Crystal  Case  Functional  Remark  Quadrupole coupling C_Q of ²H [MHz]  Field-gradient asymmetry η
a-In-Ga-O (cation ratio In:Ga = 2:1)  H atom (neighbours Ga at 1.68 Å (which has 4 O), In at 1.90 Å (5 O); nearest O at 2.30 and 2.40 Å) at interstitial H (charge -1; as H on metal; nearest metals Ga at 1.7 Å, In at 1.9 Å, Ga at 3.0 Å, In at 3.2 Å and In at 3.4 Å)  LAK on r2SCAN geometries  such values missed their lab check, which had only other elements; a learned potential made the glass; the structure isn't a minimum in HSE06; usually not the lowest form at this charge  0.064  0.40
In2O3 (amorphous)  H atom (neighbours In at 1.90 Å (which has 5 O), In at 1.92 Å (5 O), In at 2.37 Å (5 O); nearest O at 2.60 and 2.72 Å) at an O vacancy holding one H (charge +1; as H on metal; the missing O was bonded to 4 In; nearest metals In at 2.0 Å, In at 2.1 Å, In at 2.2 Å, In at 2.9 Å and In at 3.5 Å)  HSE06 on r2SCAN geometries  such values missed their lab check, which had only other elements; a learned potential made the glass  0.061  0.36